DFT results

compound; symmetry; system; theory; remark; result
cubic Laves phase ZrCo2; -; W-on-Zr substitution (W_Zr), 1 in 8; optB88-vdW; -; average DOS within approximately ±0.4 eV of the Fermi level 1.331 states/eV per atom
ordered In0.6Ga0.4Sb (100); I-4m2, #119; 9.0 Å film; DFT-LDA; doubtful: it includes the strain energy of another functional's geometry; surface formation energy 0.54 J/m²
AgAuGa2Se4; I-4, #82; Si-on-Ga substitution (Si_Ga) (site 1 of 2), 1 in 10; r2SCAN meta-GGA; -; "computed largest energy gap near the Fermi level 0.553 eV; computed energy separation between the highest filled and lowest empty states 0.000 eV"
BaSr2FeSn2O9; P-3m1, #164; -; HISS; -; magnetization M 0.27 μ_B/atom